First-principles data

the reaction Mo(C2H5)Cp2Cl* → MoCp2Cl* + C2H5* on Mo(110) | harmonic transition-state theory on RPBE//rev-vdW-DF2 (remark: a lower path, on which other bonds change too, may exist) | log10 of the forward rate coefficient in s⁻¹ at 200 °C: 3.9 | log10 of the forward rate coefficient in s⁻¹ at 300 °C: 5.5 | log10 of the forward rate coefficient in s⁻¹ at 400 °C: 6.6 | log10 kb (s⁻¹ per site, unit coverages) at 300 °C: -0.1
the reaction Al(acac)* → Al* + acac* on Ru(0001), acac: acetylacetonate | harmonic transition-state theory on r2SCAN+rVV10//rev-vdW-DF2 (remark: the same calculation in rev-vdW-DF2 missed its lab check on barriers; DFT didn't follow the whole path) | log10 of the forward rate coefficient in s⁻¹ at 200 °C: -1.3 | log10 of the forward rate coefficient in s⁻¹ at 300 °C: 1.2 | log10 of the forward rate coefficient in s⁻¹ at 400 °C: 3.0 | log10 kb (s⁻¹ per site, unit coverages) at 300 °C: 9.2
reaction between adsorbed CH and one oxygen adatom giving adsorbed OH and a carbon adatom on the (211) face of iridium | harmonic transition-state theory on r2SCAN+rVV10//rev-vdW-DF2 (remark: the same calculation in rev-vdW-DF2 missed its lab check on barriers) | log10 of the site-normalized forward rate constant in s⁻¹ at unit coverages, 200 °C: -0.1 | log10 of the site-normalized forward rate constant in s⁻¹ at unit coverages, 300 °C: 2.2 | log10 of the site-normalized forward rate constant in s⁻¹ at unit coverages, 400 °C: 3.8 | log10 kb (s⁻¹ per site, unit coverages) at 300 °C: 4.3
AlH₃(ads) → AlH₂(ads) + H(ads) on the Rh(111) surface | harmonic transition-state theory on r2SCAN+rVV10//rev-vdW-DF2 (remark: the same calculation in rev-vdW-DF2 missed its lab check on barriers; the slab's lower magnetic state isn't used) | log10 of the forward rate coefficient in s⁻¹ at 200 °C: 13.0 | log10 of the forward rate coefficient in s⁻¹ at 300 °C: 13.0 | log10 of the forward rate coefficient in s⁻¹ at 400 °C: 13.1 | base-10 logarithm of the reactive sticking coefficient at 300 °C: 0.0